First-principles data

With vdW-DF3-opt2, we obtain for half-Heusler LiMgN a density ρ of 2.45 g/cm^3 and a formation energy ΔEcp relative to the most competing phases of -69 meV/atom. When LiMgN (antifluorite type) is measured, the density is 2.41 g/cm³.
Calculations on Br3GeLi (R3c) with DFT-r2SCAN yield a density ρ of 3.62 g/cm^3, a formation energy ΔEcp relative to the most competing phases of 21 meV/atom and an atomization energy per atom of 2.92 eV atom⁻¹.
Calculations on Y(CO3)(OH) (P212121) with G₀W₀@r2SCAN (with r2SCAN's spin-orbit coupling added) yield a calculated min. direct gap (G0W0, incl. SOC) of 8.75 eV and a calculated energy difference between the lowest direct and fundamental quasiparticle gaps (G₀W₀ including spin–orbit coupling) of 0.00 eV.
Calculations on HfMnRh2 (Fm-3m) with DFT-r2SCAN yield a calculated bandgap of 0.0 eV.